DFT results

DFT-PBEsol predicts that a single Mo adatom on Ru(0001), with a quarter layer of O in hcp hollows (2×2) (before reaction with the surface) (remark: the same calculation in r2SCAN+rVV10 missed its lab check; rests on an intact structure that is metastable against reacting with the surface) has an adsorption energy relative to the isolated gas-phase atom (positive = exothermic) of 4.78 eV. r²SCAN on r²SCAN+rVV10 geometries predicts that the reaction Si-O + NH3 → Si-NH2 + H-O of one molecule with one Si-O bond in OSG (SiCOH) with one methyl group per Si atom (modeled as Si22C22O33H66) (attack at the Si of one SiO3C1 unit, 1.63 Å bond taken as typical, leaving O shared by 2 Si with a bridging angle of 148°) (remark: the same calculation in r2SCAN+rVV10 missed its lab check on reaction energies; the glass is a bond-switching model) has a net reaction energy E_rxn (reference: molecule in vacuum and empty glass matrix, negative values favorable) of 0.78 eV. DFT-r2SCAN gives the perfect basal screw dislocation in AlN in P63mc (Burgers vector 1/3⟨11-20⟩, line along ⟨11-20⟩, core structure: glide set, reconstructed with a double period, dipole array with cores 15 Å apart) (remark: the same calculation in HSE06 missed its lab check) an E_HOMO − E_VBM(bulk), with bulk Eg = 4.91 eV of 1.78 eV and a lowest empty electronic level referenced to the bulk Ev (Eg,bulk = 4.91 eV) of 4.29 eV. DFT-r2SCAN predicts that interstitial fluorine in amorphous InGaZnO4 quenched at 270 K/ps (fluorine incorporated as fluoride, binding zinc at 2.21 Å and two indium atoms at 2.21 and 2.28 Å, defect charge -1) (remark: a learned potential made the glass) has a highest harmonic wavenumber of the defect with the host atoms frozen of 362 cm-1 and a Bader charge on that F atom of -0.81 e.